Calculated properties

## ScGaO3 in Pna21
r2SCAN results
shear modulus μ: 71 GPa
modulus of elasticity: 187 GPa

## intermetallic Y$_6$CoBi$_2$ in P$\bar{6}$2m, #189
r2SCAN results
shear modulus μ: 26 GPa
modulus of elasticity: 69 GPa

## yttrium gallium germanide (Y$_4$GaGe$_3$) in Pmm2, #25
r2SCAN results
shear modulus μ: 60 GPa
modulus of elasticity: 145 GPa

## M'-LuTaO$_4$ in P2/c, #13
r2SCAN results
shear modulus μ: 70 GPa
modulus of elasticity: 180 GPa

## intermetallic La$_3$ZnSn$_2$ in Pnma, #62
r²SCAN+rVV10 results
shear modulus μ: 31 GPa
modulus of elasticity: 77 GPa

## 2H-CuFeO2 in P63/mmc
r2SCAN results
shear modulus μ: 49 GPa
modulus of elasticity: 134 GPa

## cobalt selenide (Co$_3$Se$_8$) in R$\bar{3}$, #148
r2SCAN results
shear modulus μ: 54 GPa
modulus of elasticity: 133 GPa

## Ca4MnTe5 in I-4
r²SCAN+rVV10 results
shear modulus μ: 4 GPa
modulus of elasticity: 12 GPa

## lanthanum gallium selenide (La$_2$Ga$_2$Se) in R$\bar{3}$m, #166
r²SCAN+D4 results
shear modulus μ: 50 GPa
modulus of elasticity: 121 GPa

## Sc2TeSe2 in Immm
r2SCAN results
shear modulus μ: 31 GPa
modulus of elasticity: 76 GPa

## intermetallic Ta$_3$VRu$_2$ in Cmmm, #65
r2SCAN results
shear modulus μ: 96 GPa
modulus of elasticity: 256 GPa

## scandium iridium oxide (Sc$_6$IrO$_{12}$) in R$\bar{3}$, #148
r2SCAN results
shear modulus μ: 77 GPa
modulus of elasticity: 201 GPa

## In$_4$SbTe$_3$ in Pm$\bar{3}$m, #221
r²SCAN+rVV10 results
shear modulus μ: 25 GPa
modulus of elasticity: 65 GPa

## manganese phosphide (Mn$_3$P) in I$\bar{4}$, #82
r2SCAN results
shear modulus μ: 62 GPa
modulus of elasticity: 147 GPa

## A15 V3Ge in Pm-3n
r2SCAN results
shear modulus μ: 67 GPa
modulus of elasticity: 181 GPa

## copper nickel oxide (CuNi$_3$O$_6$) in R3, #146
r2SCAN results
shear modulus μ: 82 GPa
modulus of elasticity: 220 GPa